Calculated properties

- Pd2EuSi2 (space group I4/mmm): HSEsol spin moment of europium 6.87 Bohr magnetons
- EuF2 (europous fluoride) (space group Fm-3m): r²SCAN+rVV10 spin moment of europium 6.77 Bohr magnetons
- EuRu4Sb12 (space group Im-3): r²SCAN0 spin moment of europium 6.99 Bohr magnetons
- EuK2SiSe5 (space group P2_1/c): rev-vdW-DF2 spin moment of europium 6.74 Bohr magnetons
- EuBa2SbO6 (space group Fm-3m): HSEsol spin moment of europium 5.85 Bohr magnetons
- rock-salt EuTe (space group Fm-3m): rev-vdW-DF2 spin moment of europium 6.83 Bohr magnetons; vs measured: ordered moment 6.94 μB (NaCl type, for Eu, extrapolated to 0 K)
- rock-salt EuSe (space group Fm-3m): PBE spin moment of europium 6.79 Bohr magnetons; vs measured: ordered moment 6.96 μB (NaCl type, for Eu, extrapolated to 0 K)
- ZnEu2BaO5 (space group Pnma): RPBE spin moment of europium 6.06 Bohr magnetons
- EuTiO3 (space group Pm-3m): r2SCAN spin moment of europium 6.68 Bohr magnetons
- Li2EuGeS4 (space group I-42m): r2SCAN spin moment of europium 6.82 Bohr magnetons